Simulation summary

Task: estimate the SCAN+rVV10 result for a (001) slab of PaCl4 (thickness of about 8 Å, with substitution of the outermost Cl by I).
Answer: E_vac − E_VBM 4.72 eV

Task: estimate the r2SCAN result for Hf2IrSi2 in P4/mbm.
Answer: N(E) within ~0.4 eV of EF 0.325 states/eV per atom

Task: estimate the PBEsol result for CuAgHgSiSe2Te2 in Aem2.
Answer: atomic volume 26.2 Å3/atom

Q: What does HSEsol give for Y4Ni4Ga in C2/m?
A: The calculated electronic band gap is 0.00 eV.

Q: What does LDA give for As substituting for Si (site 2 of 5) in Si4C in Imm2 (1 in 40) (remark: doubtful: it includes the strain energy of another functional's geometry)?
A: The substitutional energy is 1.39 eV.

Q: What does HSE06 give for the (11-20) Na2Li2SrP2 surface in R-3m (t_film = 4.4 Å)?
A: The calculated electronic band gap is 1.15 eV.

Q: What does HSE06 give for Pt(Pd) in PdNi3GeSi in P3m1 (1-in-6 replacement)?
A: The N(E) within ~0.4 eV of EF is 0.333 states/eV per atom.

Task: estimate the LDA result for the (100) Ag2Sn3Se8 surface in C2/m (t_film = 12.5 Å).
Answer: work function 5.87 eV

Q: What does HSE06 give for V(Zn)[0] in LaAg2Zn in R-3m (32-atom supercell, elemental reference states) (remark: doubtful: it includes the strain energy of another functional's geometry)?
A: The formation energy is 1.07 eV.

Q: What does optB88-vdW give for Ta3Al in Cmcm?
A: The N(E) within ~0.2 eV of EF is 0.509 states/eV per atom.

Q: What does HSE06 give for the (110) Heusler YCu2In surface (t_film = 9.2 Å) (remark: doubtful: it includes the strain energy of another functional's geometry)?
A: The surface formation energy is 1.34 J m⁻².

Task: estimate the HSE06 result for CsRb3TeSSe4 in Cm.
Answer: average distance between Rb and its 7 nearest neighbours 3.625 Å and average distance between Cs and its 7 nearest neighbours 3.663 Å

Task: estimate the PBEsol result for Zr(Ti) (next to 4 Co, 4 Mo and 6 Ti) in Ti4MoCo3 in P4/mmm (1-in-16 replacement).
Answer: N(E) within ~0.4 eV of EF 1.006 states/eV per atom

Task: estimate the r2SCAN result for a neutral In vacancy (next to 6 In and 6 Mg) in Mg2In3 in R-3m (35-atom cell).
Answer: N(E) within ~0.4 eV of EF 0.363 states/eV per atom

Q: What does PBEsol give for Al3B2As5 in Imm2?
A: The enthalpy of formation is -0.13 eV/atom.

Q: What does HSE12 give for the (10-10) V2W surface in P63/mmc (t_film = 12.7 Å)?
A: The work function is 4.54 eV.